DFT results

* intermetallic Sr$_4$Mg$_3$Al in P4/mmm, no. 123: DFT (LDA) near-Fermi-level density of states (DOS, window half-width ≈ 0.4 eV) 0.801 states/eV per atom
* intermetallic ScZrRuCo in F$\bar{4}$3m, no. 216: PET-OMat-S (machine-learned potential) Hill-averaged shear modulus G$_H$ 61.00 GPa, Young's modulus E in the Hill approximation 160.4 GPa, single-crystal elastic constant C11 234.9 GPa, single-crystal elastic constant C12 98.60 GPa, single-crystal elastic constant C44 56.63 GPa, Voigt-Reuss-Hill Poisson ratio ν$_{VRH}$ 0.315
* LaCoGe3 in I4mm: HSEsol near-Fermi-level density of states (DOS, window half-width ≈ 0.4 eV) 0.273 states/eV per atom
* hexagonal perovskite rubidium cobalt trichloride(11$\bar{2}$0) surface, d$_{slab}$ = 6.9 Å: DFT-PBEsol work function φ 4.9 eV
* hexagonal uranium sesquinitride: DFT-r2SCAN near-Fermi-level density of states (DOS, window half-width ≈ 0.4 eV) 0.609 states/eV per atom, DOS spin polarization near E$_F$ 93.21 %, largest local magnetic moment (spin contribution) 1.572 μB
* niobium tungsten molybdenum selenide NbWMoSe$_6$ in Cm, no. 8, free-standing 2D crystal, 2-layer-thick film: r2SCAN+D3(BJ)-ATM cleavage energy E$_{cl}$ 0.4 J/m^2
* LaZrSbO6 in P312: EV93 mean clamped-ion dielectric constant 3.985, n$_{avg}$ (long-wavelength limit, mean over directions) 1.996, birefringence Δn (n$_e$ − n$_o$) -0.134
* Ti$_2$S$_3$ (titanium(III) sulfide) in R$\bar{3}$, no. 148, Co$_{Ti}$ (site 2 of 3), substituted fraction x = 1/12: r2SCAN+rVV10 (remark: doubtful) total magnetization of the cell 1.545 μB
* lead tin sulfide Pb$_5$Sn$_2$S$_7$ in P$\bar{1}$, no. 2, (010)-oriented surface, d$_{slab}$ = 13.0 Å: DFT-r2SCAN electron affinity 3.4 eV
* zinc-blende GaP in F-43m, As substituting for Ga, 1 in 16: r2SCAN+D3(BJ) calculated maximum bandgap in the neighbourhood of the Fermi energy 0.642 eV, calculated energy gap between occupied and unoccupied states 0.642 eV [measured: undoped GaP (zincblende, F-43m): band gap = 2.35 eV (0 K)]
* intermetallic Zr$_2$NbRh(110) surface in P4/mmm, no. 123, d$_{slab}$ = 4.7 Å: DFT-r2SCAN average nearest-neighbor distance 2.682 Å, film thickness t from the outermost nuclear positions 2.540 Å, shortest interatomic distance d$_{min}$ 2.656 Å
* alpha-quartz germanium dioxide in P3$_1$21, no. 152, Ni$_{Ge}$, 16.7% Ni-doped: AM05+SOC total magnetization of the cell 3.995 μB, largest local magnetic moment (spin contribution) 1.973 μB, magnitude of the largest atomic orbital magnetic moment 0.102 μB
* titanium tin sulfide Ti$_2$SnS$_6$ in P$\bar{3}$1m, no. 162: LAK calculated band gap 0.6 eV
* Pb3Sn2S5 in Immm, neutral H interstitial, 30-atom cell, from the pure elements: r2SCAN+SOC (remark: doubtful: it includes the strain energy of another functional's geometry) E$_f$ 1.2 eV
* MgZnSn2P4O16 in C2/m: DFT-r2SCAN mean Mg–neighbor distance (6 nearest neighbors) 2.125 Å, mean Zn–neighbor distance (6 nearest neighbors) 2.151 Å
* PtGaSi in F-43m, neutral Ga vacancy, 48-atom cell: r2SCAN+SOC (remark: doubtful) near-Fermi-level density of states (DOS, window half-width ≈ 0.4 eV) 0.368 states/eV per atom